Co3PdNi (space group Cmcm); r2SCAN meta-GGA; average DOS within approximately ±0.4 eV of the Fermi level 0.803 states/eV per atom; spin polarization ratio near the Fermi energy -65.31 %; maximum spin magnetic moment on a single atom 1.956 μ_B
(1 0 0)-oriented RbNa2NiO2 surface (space group I4/mmm), 4.6 Å thick; PBEsol+DMFT; maximum dynamically screened moment of a d shell in the paramagnetic state 1.049 μ_B; maximum equal-time d-shell moment 1.208 μ_B
(1 1 0)-oriented CaY2Ru surface (space group P4/mmm), 4.8 Å thick; r2SCAN+rVV10; electron work function 3.16 eV
ZnMnSiO5 (space group P-1); r2SCAN meta-GGA (remark: not the ground state); maximum spin magnetic moment on a single atom 2.643 μ_B
WSTe (space group Pm), isolated sheet, thickness of 2 layers; optB88-vdW; energy of cleavage 0.43 J/m^2
(1 0 0)-oriented BaPt2As2 surface (space group I4/mmm), 6.7 Å thick; r2SCAN meta-GGA; E_surf 0.85 J/m^2
SrRh2Zn2 (space group I4/mmm), neutral point defect Zn_Rh (4-fold site), 30-site supercell; r2SCAN+SOC; average DOS within approximately ±0.4 eV of the Fermi level 0.464 states/eV per atom
Ca3Ni4In4 (space group I-43m), (001) surface, 7.7 Å film; r2SCAN meta-GGA; average DOS within approximately ±0.2 eV of the Fermi level 0.688 states/eV per atom
LaIrRhSb2 (space group P4/nmm), neutral point defect Vac_Sb (4-fold site), 30-site supercell; optB88-vdW; average DOS within approximately ±0.4 eV of the Fermi level 0.676 states/eV per atom
(0 0 1)-oriented La8PdSn2 surface (space group C2/m), 19.3 Å thick; AM05; average DOS within approximately ±0.2 eV of the Fermi level 1.085 states/eV per atom
Sc5As4Se (space group I4/m); r2SCAN-L (remark: doubtful: it includes the strain energy of another functional's geometry); formation enthalpy -1.59 eV per atom
HfTaAl4 (space group F-43m), neutral point defect Vac_Ta, 24-site supercell; r2SCAN meta-GGA; average outward displacement of the defect's nearest neighbors 0.026 angstrom; greatest distance moved by any host atom 0.047 angstrom
ZrSeTe (space group Cm), point defect Cl_Te (site 1 of 4), 1 in every 12 substituted; HSE06+D3(BJ); energy of substitution -1.17 eV
(1 0 0)-oriented beta-RbSiH3 surface, 13.8 Å thick; DFT-LDA; ionisation energy 4.64 eV
(1 0 0)-oriented Rb2K2OBr2 surface (space group I4/mmm), 10.3 Å thick; HSE06 hybrid DFT; mean distance to the closest neighbouring atom 2.856 angstrom; film thickness measured between the outermost atomic centers 7.848 angstrom; shortest interatomic contact 2.518 angstrom
Ru2Co7Cu7 (space group P3m1); MACE-MPA-0 (machine-learned potential); formation enthalpy 0.13 eV per atom